Calculated properties

| Formula | Space group | Method | Computed band gap [eV] |
|---|---|---|---|
| GeW₁₇Se₃₆ | P6̄m2 | HSE06 | 0.43 |
| Zn₄OS₃ | P4̄3m | HSE06 | 2.31 |
| Ca₂Pt₃O₈ | R3̄m | DD-r2SCANH with spin-orbit coupling | 3.41 |
| AgMgGaSe3 | Cm | DD-r2SCANH with spin-orbit coupling | 1.67 |
| SrTi₂Nb₂O₆ | P4/mmm | r²SCAN | 0.00 |
| MnAsS₃ | C2/m | HSE06 | 2.36 |
| Bi₈CoIn₃Nb₄O₂₈ | P2 | HSE06 | 3.66 |
| Ba₃Ga₄O₉ | P1̄ | DD-r2SCANH with spin-orbit coupling | 6.19 |